First-principles data

Formula & Space group & System & Method & Surface energy per unit area [J/m^2] \\
\hline
Cu2GeTeS2 & Cc & (010) surface & r²SCAN & 0.43 \\
La₆Ir₂Pt(101̄2) slab & P3̄1m & - & PBEsol & 0.84 \\
NaBi5Ta4O18 & Cm & (010) surface & r²SCAN & 0.85 \\
MnPd2 & Cmmm & (100) surface & r²SCAN & 1.71 \\
chalcopyrite AgGaSe₂(101) slab & - & - & r2SCAN+rVV10 & 0.49 \\
A15 Nb3Sn & Pm-3n & (210) surface & r2SCAN+rVV10 & 2.30 \\
B33 ZrPt(110) slab & - & - & r²SCAN & 1.92 \\
Pd₆Ag₅Sb(100) slab & Pmmm & - & r²SCAN & 1.26 \\
LiN₂(112̄0) slab & P6₃/mmc & - & r2SCAN+rVV10 & 0.60 \\
In5Sn & Cmmm & (010) surface & r²SCAN & 0.28 \\
V₃MnIr₄(111) slab & Cmmm & - & r²SCAN & 2.76 \\
Y₂Ni₅Cu₅(011) slab & Pmmm & non-spin-polarized & RPBE & 1.45 \\
Th₅Pd₂(201̄) slab & C2/c & - & r²SCAN & 1.13 \\
Hf₃ZrN₄(101̄1) slab & P6₃/mmc & - & PBEsol & 2.31 \\
Zr₃AlN(010) slab & Cmcm & - & r2SCAN+rVV10 & 2.24 \\
ScHfGe₄(102) slab & Amm2 & - & r²SCAN & 1.16 \\